Calculated properties

[collision-limit rate theory on ωB97M-V//ωB97X-D3(BJ)] the gas-phase ligand exchange MgCp2 + AlH3 → MgHCp + AlH2Cp (remark: not checked against measurements; no saddle was found, and the real rate may be far lower): log10 of an upper limit on the reaction probability per collision at 100 °C in the high-pressure limit = -5.6, log10 of an upper limit on the reaction probability per collision at 200 °C in the high-pressure limit = -4.0, log10 of an upper limit on the reaction probability per collision at 300 °C in the high-pressure limit = -3.0, log10 of an upper limit on the reaction probability per collision at 400 °C in the high-pressure limit = -2.2
[collision-limit rate theory on ωB97M-V//ωB97X-D3(BJ)] the gas-phase ligand exchange NbHCl4 + BH3 → NbH2Cl3 + BH2Cl (remark: not checked against measurements; no saddle was found, and the real rate may be far lower): log10 of an upper limit on the reaction probability per collision at 100 °C in the high-pressure limit = -2.0, log10 of an upper limit on the reaction probability per collision at 200 °C in the high-pressure limit = -1.4, log10 of an upper limit on the reaction probability per collision at 300 °C in the high-pressure limit = -0.9, log10 of an upper limit on the reaction probability per collision at 400 °C in the high-pressure limit = -0.7